{"formula": "adsorbed Cu monomer on a pseudomorphic Ag double layer on Ru(0001)", "xc": "r2SCAN+rVV10", "remark": "the adatom is metastable, as it's lower once it enters or rearranges the surface; the added element's arrangement is assumed", "energy change when the adatom swaps with a surface atom [eV]": -0.706}
{"formula": "hafnium adatom on aluminum (100)", "xc": "r2SCAN+rVV10", "energy change when the adatom swaps with a surface atom [eV]": -1.844}